Formula, System, Theory, Remark, "Core-level F 1s binding energy (from the vacuum level of the adsorbate-free surface, calibrated to one measured line) [eV]"
OH-terminated amorphous HfO2 (6.7 OH nm⁻²), "F atom (bonded to 2 Hf of the surface) of reacted F2 (split into 2 × F (on Hf)), 0.84 nm⁻² coverage", HSE06 ΔSCF on r²SCAN+rVV10 geometries, "its lab check passed, but had no case like this; one small patch, and a learned potential made the glass; other products may be lower", 689.33